Computed values

We ran r²SCAN with HSE06 band edges on crystalline NbTi on top of a-Al2O3 (remark: a learned potential made the glass; doubtful) and found that its φBp is 4.342 eV. We ran r²SCAN with HSE06 band edges on LaPt5 on GaN(000-1) (remark: this method failed its lab check) and found that its φBn is 2.15 eV and its φBp is 1.00 eV. We ran r²SCAN+rVV10 on a hexagonal C (0001)/tetragonal InGaSb2 (100) [zincblende (110)] stack (remark: this method failed a lab check: work of separation) and found that its work of separation is 0.23 J/m^2. When a hexagonal Ti (10-10)/hexagonal BaNiO3 (10-10) Schottky contact is calculated with r²SCAN+rVV10 with HSE06 band edges (remark: this method failed a lab check: a barrier's change between two metals on one substrate), the φBn is 0.33 eV and the φBp is 2.87 eV.